Ba-Pd compound Ba₄Pd (Fdd2, #43) by MACE-MPA-0 (machine-learned potential) => bulk modulus 12 GPa
Ti₄PbSiN₂ (P2/m, #10) by HISS => lowest optical phonon at the zone centre (negative if imaginary) -44.38 cm⁻¹